First-principles data

Q: What does HSE06 without spin-orbit coupling, at 300 K give for rhombohedral HgCdTeS (space group R3m) (carriers: electrons)?
A: The HSE06 electron DOS effective mass without SOC is 0.07 mₑ.